Computed values

Formula & System & Theory & Remark & Reaction energy [eV] \\
\hline
normal Al–O bond near the Al2O3/Ge interface on the (001) face & 0.9 Å into the amorphous Al2O3 from interface 1, the upper (001) face of Ge against Al2O3, total charge 0, reaction: Al-O + HF → Al-F + H-O & HISS & one path at one site in one model; the end is hardly a minimum; not checked against measurements & 1.03 \\